We ran r²SCAN on AmCe5N6 (C2/m) and found that its distance between the nearest cerium and nitrogen atoms is 2.49 Å and its distance between the nearest americium and nitrogen atoms is 2.58 Å.